non-crystalline MgAl2O4, one Ne atom, most favorable site in one cell, center to nearest glass atom 2.46 Å before insertion, shortest contact after insertion 2.51 Å for Ne–Al; r2SCAN on r2SCAN+rVV10 geometries (remark: not checked against measurements; a learned potential made the glass); ΔE_sol (free gas → dissolved state, negative if exothermic) 0.52 eV
PtAl2 (Fm-3m), La on Pt's site, rich limits set by the pure elements or spontaneous vacancies, ignoring other compounds; r²SCAN (remark: not checked against measurements); solution energy of La under Pt-rich conditions, relative to bulk La 3.71 eV; solution energy of La under Al-rich conditions, relative to bulk La 0.81 eV
cubic trinickel silicide (Ni3Si) (Pm-3m, #221), phosphorus at an interstitial site, energetically most favorable site, P supplied by PH3 precursor, H2 given off; RPBE on rescaled r2SCAN geometries (remark: not checked against measurements; the small cell strains the interstitial, raising its energy); solution energy without ZPE correction 2.59 eV; solution energy including r2SCAN zero-point energy 2.44 eV
non-crystalline Y2Si2O7, one triplet O2 molecule, most stable location in one simulation box, center-to-nearest-atom distance in undisturbed glass: 2.59 Å, shortest O···O contact: 2.69 Å; PBE0-D3(BJ) on r2SCAN+rVV10 geometries (remark: not checked against measurements; a learned potential made the glass; the search can miss sites where the gas takes an electron or reacts); ΔE_sol (free gas → dissolved state, negative if exothermic) 0.22 eV
trigonal divanadium nitride (V2N) (P-31m, #162), calcium at the vanadium position; RPBE on r2SCAN geometries (remark: not checked against measurements); solution energy of Ca relative to bulk Ca and bulk V 3.10 eV
hexagonal rhenium (Re) (P63/mmc, #194), indium substitutional; RPBE on r2SCAN geometries (remark: not checked against measurements); In defect formation energy (reference: elemental bulk In) 1.83 eV
amorphous GeO2, one N2 molecule, at one cell's lowest site, centred 2.77 Å from the nearest atom of the undisturbed glass, closest contact N to O 2.85 Å; r2SCAN+rVV10 (remark: not checked against measurements; a learned potential made the glass); ΔE_sol (free gas → dissolved state, negative if exothermic) -0.26 eV; change in zero-point energy on dissolution 0.03 eV
trigonal Ni2Al3 (P-3m1, #164), copper at the nickel position, chemical-potential range limited by precipitation of the pure elements or by vacancies forming spontaneously, without other compounds as competing phases; optB86b-vdW on r2SCAN geometries (remark: not checked against measurements); solution energy of Cu under Ni-rich conditions, relative to bulk Cu 0.84 eV; solution energy of Cu under Al-rich conditions, relative to bulk Cu -0.70 eV